{"formula": "monoclinic LaPd5Ag2", "sg": "#12", "xc": "DFT-PBEsol", "electronic DOS in a window of about ±0.4 eV centered on the Fermi energy [states/eV per atom]": 0.403}
{"formula": "monoclinic Nb3WMo2(010)", "sg": "#8", "case": "thickness t = 6.4 Å", "xc": "hybrid DFT (HSE06)", "electronic DOS in a window of about ±0.2 eV centered on the Fermi energy [states/eV per atom]": 0.819}
{"formula": "infinite-layer SrCuO2", "xc": "HISS", "electronic DOS in a window of about ±0.4 eV centered on the Fermi energy [states/eV per atom]": 0.136}
{"formula": "monoclinic Sc3In2Te6(110)", "sg": "#12", "case": "thickness t = 17.8 Å", "xc": "r2SCAN+D3(BJ)-ATM", "remark": "doubtful: it includes the strain energy of another functional's geometry", "surface energy γ [J m⁻²]": 0.5}
{"formula": "Na2TlPO4", "sg": "I-42m", "xc": "DFT-PBEsol", "atomic volume [Å^3/atom]": 14}
{"formula": "orthorhombic V4Ni2Pd", "sg": "#65", "xc": "DFT-PBEsol", "atomic volume [Å^3/atom]": 13}
{"formula": "rhombohedral K3NaFeCl6", "sg": "#167", "xc": "hybrid DFT (HSE06)", "remark": "doubtful: the cell's symmetry or starting geometry may have kept it from a lower structure", "theoretical largest Eg near the Fermi energy [eV]": 3.730, "theoretical energy separation between the highest filled and lowest empty states [eV]": 3.730}
{"formula": "trigonal CsYMnBr6", "sg": "#149", "xc": "DFT-PBEsol", "C44 [GPa]": 5.07, "largest atomic spin magnetic moment [μB]": 4.478, "Poisson's ratio from the Hill-averaged bulk and shear moduli": 0.335, "vL (polycrystal) [km s⁻¹]": 2.348, "vt (polycrystal) [km s⁻¹]": 1.169, "θD from the mean sound velocity [K]": 116.0}
{"formula": "hexagonal MgScCu2(10-10)", "sg": "#194", "case": "thickness t = 11.4 Å", "xc": "hybrid DFT (HSE06)", "WF [eV]": 3.6}
{"formula": "tetragonal Ga4NAs2Sb", "sg": "#82", "case": "P-on-N substitution (P_N), 1 in every 4 substituted", "xc": "DFT (r2SCAN)", "unit cell dimension a [Å]": 5.579, "cell parameter along the c axis [Å]": 10.97, "average bond length at the dopant site (4 nearest neighbors) [Å]": 2.337, "per-atom volume change ΔV/V0 [%]": 3.380}
{"formula": "rhombohedral ScAlN2", "sg": "#160", "case": "S-on-N substitution (S_N) (next to 4 Sc), 1 in every 16 substituted", "xc": "OFR2", "total magnetic moment per cell [μB]": 1, "largest atomic spin magnetic moment [μB]": 0.165}
{"formula": "Ca2YAu3", "sg": "Cmmm", "case": "neutral Y-on-Ca antisite, 24-atom cell", "xc": "MS-B86bl", "electronic DOS in a window of about ±0.4 eV centered on the Fermi energy [states/eV per atom]": 0.575}
{"formula": "tetragonal Sr2Pd(100)", "sg": "#140", "case": "thickness t = 3.7 Å", "xc": "SCAN+rVV10", "WF [eV]": 2.5}
{"formula": "cubic Am4AsP3", "sg": "#221", "xc": "DFT-PBEsol", "theoretical VBM–CBM gap [eV]": 0.0}
{"formula": "Bi2Sb2S2Te3Se", "sg": "Cm", "xc": "rev-vdW-DF2", "effective mass of electrons [m₀]": 0.23}
{"formula": "CaScAu4", "sg": "P4/mmm", "xc": "hybrid DFT (HSE06)", "electronic DOS in a window of about ±0.2 eV centered on the Fermi energy [states/eV per atom]": 0.391}
{"formula": "BaSn2Te3", "sg": "C2/c", "case": "(100) surface, 14.0 Å film", "xc": "DFT-PBEsol", "conduction band minimum below the vacuum level [eV]": 4.5}
{"formula": "Cs4Te5Se", "sg": "Cm", "xc": "DFT-PBEsol", "enthalpy of formation [eV atom⁻¹]": -0.7}
{"formula": "orthorhombic Fe4Co3Ni", "sg": "#47", "case": "neutral missing Co atom (v_Co) (14-fold site), 32-atom host supercell, chemical potentials taken from the elemental phases", "xc": "MACE-MPA-0 (machine-learned potential)", "defect formation enthalpy ΔHf [eV]": 1.7}
{"formula": "orthorhombic TiCoAs", "sg": "#62", "xc": "DFT-PBEsol", "enthalpy of formation [eV atom⁻¹]": -0.9}
{"formula": "hexagonal MgScGa", "sg": "#194", "xc": "MACE-MPA-0 (machine-learned potential)", "arithmetic mean of the Voigt and Reuss shear moduli [GPa]": 34.05, "E_Hill [GPa]": 86.70, "C11 [GPa]": 116.3, "C12 [GPa]": 59.06, "C13 [GPa]": 19.72, "C33 [GPa]": 144.1}
{"formula": "D019 WCo3", "sg": "#194", "xc": "r2SCAN+rVV10", "electronic DOS in a window of about ±0.4 eV centered on the Fermi energy [states/eV per atom]": 0.598, "spin polarisation in the vicinity of the Fermi level [%]": -1.46, "largest atomic spin magnetic moment [μB]": 0.753}
{"formula": "orthorhombic ZrV2WC2", "sg": "#51", "xc": "DFT (r2SCAN)", "unit cell dimension a [Å]": 4.512, "cell length b [Å]": 4.488, "cell parameter along the c axis [Å]": 7.304, "mass per unit volume [g/cc]": 9.005, "avg. NN distance rNN [Å]": 2.066, "average distance between C and its 6 nearest neighbours [Å]": 2.200}
{"formula": "orthorhombic Pd8CuSi2(001)", "sg": "#71", "case": "thickness t = 5.7 Å", "xc": "DFT-PBEsol", "WF [eV]": 5.2}
{"formula": "monoclinic W2Mo8Cr(100)", "sg": "#12", "case": "thickness t = 22.9 Å", "xc": "BEEF-vdW", "remark": "doubtful: it includes the strain energy of another functional's geometry", "surface energy γ [J m⁻²]": 3.6}
{"formula": "orthorhombic RbK3C4O4", "sg": "#38", "xc": "SevenNet-0 (machine-learned potential)", "remark": "doubtful: the cell and its end members may not have kept one structure", "mixing enthalpy with respect to I4/mmm KCO and I4/mmm RbCO [meV per atom]": 5.000}
{"formula": "ScCoSn4", "sg": "Fmmm", "case": "Zn substituting for Co, 1 in 4", "xc": "hybrid DFT (HSE06)", "remark": "doubtful", "ΔE_sub [eV]": 0.6}
{"formula": "Pd6AuIn5", "sg": "Immm", "case": "(001) surface, 20.5 Å film", "xc": "PET-MAD-S 1.6 (machine-learned potential)", "surface energy γ [J m⁻²]": 1.0}
{"formula": "tetragonal Sr4CaO5(001)", "sg": "#87", "case": "thickness t = 5.1 Å", "xc": "WC", "remark": "doubtful: it includes the strain energy of another functional's geometry", "surface energy γ [J m⁻²]": 0.6}
{"formula": "orthorhombic LaNiGe2", "sg": "#62", "xc": "r2SCAN+rVV10", "atomic volume [Å^3/atom]": 19}
{"formula": "tetragonal CaCu2Al2(100)", "sg": "#129", "case": "thickness t = 4.1 Å", "xc": "PET-OMAD-S (machine-learned potential)", "surface energy γ [J m⁻²]": 1.1}
{"formula": "rhombohedral BaZn2Al(11-20)", "sg": "#166", "case": "thickness t = 4.4 Å", "xc": "r2SCAN+SOC", "theoretical VBM–CBM gap [eV]": 0.0}